{"formula": "BaGa4", "sg": "I4/mmm", "case": "(100) slab, 13.6 Å thin film", "xc": "hybrid DFT (HSE06)", "remark": "doubtful", "density of states within about 0.2 eV of the Fermi energy [states/eV per atom]": 0.368}